Computed values

Formula & Symmetry & System & Method & Remark & E$_f$ [eV] \\
\hline
orthorhombic KNbO$_3$ & - & neutral C interstitial defect, 30-site supercell, all Δμ = 0 relative to the elemental phases & r2SCAN+D3(BJ) & - & 5.00 \\
TiNb5Al2C4 & P-3m1 & neutral Ti-on-Al antisite, 48-atom cell, from the pure elements & DFT-HSE06 & doubtful: it includes the strain energy of another functional's geometry & 1.03 \\